Computed values

| Crystal | Case | Theory | Remark | Result |
|---|---|---|---|---|
| silicon (100)-(2×1) with a single fluorine on each dimer atom | etch step (*Ge)2(*GeF)SiF → the surface without it + SiF2(g) (SiF2 leaving, with its neighbour's F; Ge in place of three of the site's Si neighbours), 1.18 nm² supercell | r2SCAN+rVV10 | this method missed its lab check on barriers; for the first to leave a perfect terrace; the products lie above the transition state; the saddle covers only part of the step | activation barrier 2.51 eV; overall barrier (largest rise from any state to a later one, desorption included) 3.16 eV |
| clean GaSb(110) surface | reaction P (adatom) + Sb (top layer) → P (top layer) + Sb (adatom) (an adatom's exchange into the top layer), 1.58 nm² supercell | r2SCAN+rVV10 | not checked against measurements; a lower path may exist | activation barrier 0.55 eV; reverse barrier 0.74 eV |
| stepped 4H-SiC(000-1) surface with bilayer steps, H-terminated except at the reaction site | reaction N2(g) → N2* (addition to dangling bonds; one N atom bonds to each site) at two neighbouring atoms of a step's edge (bare Si and bare Si), 2.62 nm² supercell | rev-vdW-DF2//r2SCAN+rVV10 | r2SCAN+rVV10 missed its lab check on barriers; a spin crossing wasn't calculated; its electronic state is in doubt | activation barrier (from the adsorbed state) 0.13 eV; reverse barrier 0.66 eV; overall barrier (largest rise from any state to a later one) 0.13 eV |
| porous organosilicate glass (SiCOH) with two methyl groups to three Si (modelled as Si27C18O45H54) | reaction Si-O + HF → Si-F + H-O of one molecule with one Si-O bond, at the bond with the lowest transition state found | PBE0-D3(BJ) on r2SCAN+rVV10 geometries | barely checked against measurements; the glass is a bond-switching model; probably about 0.2 eV too low, to judge by coupled cluster on molecules | activation barrier (from the molecule's lowest state beside the bond) 1.19 eV |
| otherwise H-covered Si(110) | reaction SiH4(g) → SiH3* + H* (dissociative adsorption) at two bonded surface atoms (bare Ge and bare Ge), 1.25 nm² cell | HSE06-D3(BJ)//r2SCAN+rVV10 with a ωB97M-V cluster correction | r2SCAN+rVV10 missed its lab check on barriers | activation barrier (from the adsorbed state) 0.86 eV; transition-state energy (relative to the separated reactants) 0.48 eV; reverse barrier 2.28 eV; overall barrier (largest rise from any state to a later one) 0.86 eV |
| Si28B6P4O75 model of BPSG with three B and two P for every 14 Si | reaction Si-O + H2 → Si-H + H-O of one molecule with one Si-O bond, for cleavage of one 1.62 Å bond chosen for its low final-state energy, with attack on Si bound to 4 O and the leaving-group O joining 1 B and 1 Si at 121° | rev-vdW-DF2 on r2SCAN+rVV10 geometries | barely checked against measurements; the glass is a bond-switching model; other bonds change too; probably about 0.2 eV too low, to judge by coupled cluster on molecules | activation barrier (from the molecule's lowest state beside the bond) 2.23 eV |
| amorphous Al2O3 with 7.2 OH per nm² | reaction Si(nBu)(OH)3 → C4H11O3Si* + H* (by O-H scission; Si(nBu)(OH)3 = butyltrihydroxysilane), 1.11 nm² cell | HSE06-D3(BJ)//r2SCAN+rVV10 | r2SCAN+rVV10 missed its lab check on barriers; crowded by its periodic images; one patch of a glass that a learned potential made; the slab has a lower form | activation barrier (from the adsorbed state) 0.57 eV; transition-state energy (relative to the separated reactants) -1.48 eV |
| amorphous Si3N4 with 4.3×10¹⁴ cm⁻² NH2 and 4.3×10¹⁴ cm⁻² NH | reaction Hhfac → hfac* + H* (by O-H scission, opening one of the surface's Si-N bonds; Hhfac = hexafluoroacetylacetone (enol)), surface cell area 1.16 nm² | rev-vdW-DF2//r2SCAN+rVV10 | r2SCAN+rVV10 missed its lab check on barriers; its edge-sharing tetrahedra may be unusually reactive; one patch of a glass that a learned potential made; the slab has a lower form | activation barrier (from the adsorbed state) 0.17 eV; transition-state energy (relative to the separated reactants) -0.56 eV; largest barrier from a minimum on the path itself 0.48 eV |
| clean (110) facet of Mo | reaction MoO2Cl2 → MoO2Cl* + Cl* at a full inhibitor layer of butanal (bound by butanal → C4H7O* + ½ H2; 5.9 per nm²), surface cell area 1.54 nm² | optB88-vdW//r2SCAN+rVV10 | not checked against measurements; from a constrained structure, not a true saddle; the adsorbed precursor is ionized, so this holds only at about one per cell; the inhibitors move aside, over an unknown barrier | activation barrier (from the adsorbed state) 1.86 eV |
| α-cristobalite SiO2(101) with 2.4 OSiMe3 and 2.4 OH per nm² | reaction O-H* + HfCl4 → O-HfCl3* + HCl (first ligand exchange), 1.63 nm² cell | ωB97M-V//r2SCAN+rVV10 | r2SCAN+rVV10 missed its lab check on barriers | activation barrier (from the adsorbed state) 0.78 eV; transition-state energy (relative to the separated reactants) -0.35 eV; reverse barrier (from the adsorbed products) 0.36 eV; overall barrier (largest rise from any state to a later one, desorption included) 0.85 eV |
| α-AlF3(11-20) surface | ligand transfer F* + Si(CH3)4 → CH3* + SiF(CH3)3, which hands CH3 to a top Al atom (originally bonded to 5 F), 1.39 nm² supercell | rev-vdW-DF2//r2SCAN+rVV10 | r2SCAN+rVV10 missed its lab check on barriers | activation barrier (from the adsorbed state) 1.07 eV; transition-state energy (relative to the separated reactants) 0.56 eV; reverse barrier (from the adsorbed products) 1.05 eV; overall barrier (largest rise from any state to a later one, desorption included) 1.07 eV |
| bare TiN(100) slab | reaction MoOF4 → MoOF4* (between the inhibitors) at a full inhibitor layer of butanethiol (bound by BuSH → C4H9S* + ½ H2; 5.6 per nm²), less one molecule per cell,, surface cell area 1.78 nm² | r2SCAN+rVV10 | not checked against measurements; the adsorbed precursor is ionized, so this holds only at about one per cell; the reference layer relaxed to a lower form; the top may be a constrained point on the way into the layer | activation barrier (from the adsorbed state) 0.40 eV |
| clean 2×1-reconstructed Si(001) surface with one P atom at the nearest like surface site to which the reaction site is not bonded | reaction PH3(g) → PH2* + H* (dissociative adsorption) at the two atoms of one dimer (bare Si and bare Si), 2.36 nm² supercell | r2SCAN+rVV10 | this method missed its lab check on barriers; the adsorbed state is at another site | activation barrier (from the adsorbed state) 0.76 eV |
| clean Si0.5Ge0.5(001)-2×1, strained to the lattice of Si (−2.0%) | reaction B (adatom) + Si (top layer) → B (top layer) + Si (adatom) (an adatom's exchange into the top layer), 2.36 nm² cell | rev-vdW-DF2//r2SCAN+rVV10 | not checked against measurements; one random arrangement of the alloy | activation barrier 0.62 eV; reverse barrier 1.16 eV |
| clean (0001) facet of Co | reaction Ru(EtCp)2 → Ru(EtCp)* + EtCp* (Ru(EtCp)2 = bis(ethylcyclopentadienyl)ruthenium), surface cell area 0.84 nm² | r2SCAN+rVV10 | this method missed its lab check on barriers; a higher saddle may lie on the way; a lower, reacted state exists; crowded by its periodic images | activation barrier (from the adsorbed state) 0.69 eV |
| hydroxylated monoclinic HfO2(-111) with 2.3 terminal and 2.3 bridging OH/nm² | reaction O-Hf(C5H5)(NMe2)2* + O3 → O-Hf(NMe2)2(C5H5O3)* (oxidant's insertion; following O-H* + HfCp(NMe2)3 → O-Hf(C5H5)(NMe2)2* + HNMe2; the grafted Hf is bonded to two O of the surface), 1.31 nm² supercell | RPBE//r2SCAN+rVV10 | not checked against measurements; a barrierless path may exist; one determinant describes ozone poorly | activation barrier (from the adsorbed state) 0.45 eV; transition-state energy (relative to the separated reactants) 0.43 eV; reverse barrier 0.82 eV |
| clean (110) facet of W | reaction C4H9* + H2O → C4H10 + OH* at a full inhibitor layer of butanethiol (bound by BuSH → C4H9* + S* + ½ H2; 2.7 per nm²), surface cell area 1.48 nm² | RPBE//r2SCAN+rVV10 | r2SCAN+rVV10 missed its lab check on layers' densities and losses; includes a rearrangement of the surface | activation barrier (from the adsorbed state) 0.92 eV |
| 1 ML H(fcc)/Ru(0001) | reaction aniline → NHPh* + H* (by N-H scission), surface cell area 1.01 nm² | r2SCAN+rVV10 | this method missed its lab check on barriers | activation barrier (from the adsorbed state) 2.02 eV; transition-state energy (relative to the separated reactants) 1.21 eV |
| otherwise bare Ge(001)-(2×1) | reaction BCl2* → BCl* + Cl* (decomposition of an adsorbed fragment; the group's Cl moves to a surface Ge atom that is two bonds from its site, and its B atom bonds to a surface Ge atom that is two bonds from its site) at the two atoms of one dimer (Ge-BCl2 and Ge-Cl), 2.56 nm² supercell | HSE06-D3(BJ)//r2SCAN+rVV10 | r2SCAN+rVV10 missed its lab check on barriers | activation barrier 1.37 eV; reverse barrier 0.55 eV |
| amorphous MoO3 with an OH density of 4.1 nm⁻², as a model of native Mo oxide | reaction HfCl4 → HfCl3* + Cl*, surface cell area 1.46 nm² | ωB97M-V//r2SCAN+rVV10 | r2SCAN+rVV10 missed its lab check on barriers; from a constrained structure, not a true saddle; one patch of a glass that a learned potential made | activation barrier (from the adsorbed state) 0.65 eV; transition-state energy (relative to the separated reactants) -0.46 eV |
| amorphous CaMgSi2O6 | reaction Si-O + H2O → Si-OH + H-O of one molecule with one Si-O bond, at the bond with the lowest transition state found | r2SCAN on r2SCAN+rVV10 geometries | barely checked against measurements; a learned potential made the glass; probably about 0.2 eV too low, to judge by coupled cluster on molecules; the search is unsure in glasses with a metal; includes the molecule's move from another atom, where it may react more easily | activation barrier (from the molecule's lowest state beside the bond) 0.40 eV |
| GaP(001)-2×2:H | reaction Zn(CH3)2(g) + H* → ZnCH3* + CH4(g) (exchange with a surface group; the molecule's C atom bonds to the surface group's H atom, and the rest of the molecule stays on the surface) at a surface P atom, 1 H atom per dimer, A_cell = 1.18 nm² | r2SCAN+rVV10 | not checked against measurements | activation barrier (from the adsorbed state) 0.93 eV; transition-state energy (relative to the separated reactants) 0.39 eV; reverse barrier (from the adsorbed products) 1.71 eV; overall barrier (largest rise from any state to a later one, desorption included) 0.93 eV |
| amorphous TiO2 with 4.1 OH per nm², carrying the product of O-H* + Ru(PhEt)(Et-chd) → O-Ru(PhEt)(Et-chd·H)* | reaction Ru(PhEt)(Et-chd·H)* + H2 → RuH(PhEt)* + Et-chd·H2, 1.46 nm² cell | r2SCAN+rVV10 | not checked against measurements; a higher saddle may lie on the way; a lower path may exist; one patch of a glass that a learned potential made; the precursor's own reaction is doubtful; the saddle may be that of another motion | activation barrier (from the adsorbed state) 1.28 eV; transition-state energy (relative to the separated reactants) 1.19 eV |
| bare WZ ZnO (10-10) surface | etch step CF4(g) → CF3 (on 1 O) + F (on 2 Zn) (CF4 breaking its C-F bond), cell area 1.34 nm² | RPBE//r2SCAN+rVV10 | not checked against measurements | activation barrier (from the adsorbed state) 2.31 eV; transition-state energy (relative to the separated reactants) 2.48 eV; reverse barrier 3.29 eV; overall barrier (largest rise from any state to a later one) 2.48 eV |